elementary step Al(N(CH₃)₂)3I(ads) → Al(N(CH₃)₂)3(ads) + I(ads) on ZrAl₃(110) (D0₂₃ structure, Al termination) | rev-vdW-DF2 | Al-I distance in the transition state (breaking bond): 3.38 Å | magnitude of the transition state's imaginary frequency (rigid slab): 43 cm-1 | net Bader charge on the adsorbate in the transition state: -1.21 e | zero-point correction to the forward barrier: -0.02 eV